Calculated properties

* AgMg2AlS4 [I-42m]: WC average electron effective mass 0.23 m_e
* K3LuBrCl5 [P1]: DFT-PBEsol average electron effective mass 0.44 m_e